Computed values

YAP (YAlO3); the study of doping limits (r2SCAN, against HSE06's band edges); n-type doping limit below the conduction band minimum 1.71 eV; p-type Fermi-level pinning energy above the valence-band maximum 0.86 eV